PBEsol predicts that Li2CdAl in F-43m has a 300 K nanowire resistivity for a square cross section 8 nm on a side of 19.6 μΩ cm.